Calculated properties

Ag1 Cu1 Hg1 I4 (space group P222) was studied in DFT-PBE, where its calculated lowest direct bandgap equals 0.611 eV. Ge1 N4 Pb2 Zr1 (space group Cm) was studied in HSE06@PBE, where its calculated lowest direct bandgap equals 3.038 eV. Within r2SCAN+rVV10, Al1 Ga5 Sb6 (space group P3m1) is found to have a calculated lowest direct bandgap of 0.446 eV. akimotoite (MgSiO3) (under biaxial strain of -3% in the (0001) plane) was studied in DFT-HSE06, where its calculated lowest direct bandgap equals 8.219 eV. Experiment gives unstrained MgSiO3 (enstatite, Pbca) a band gap of 8.8 eV (300 K, normal-incidence specular reflectance).